{"formula": "orthorhombic BC2Ta3", "sg": "Pmmm", "xc": "DFT (r2SCAN)", "bulk modulus [GPa]": 318}
{"formula": "MnNiAs", "sg": "Pnma", "xc": "DFT (r2SCAN)", "bulk modulus [GPa]": 126}
{"formula": "tetragonal C2CoThY", "sg": "I4mm", "xc": "DFT (r2SCAN)", "bulk modulus [GPa]": 124}
{"formula": "orthorhombic CrDyO6W", "sg": "Pna2_1", "xc": "r2SCAN+U", "bulk modulus [GPa]": 186}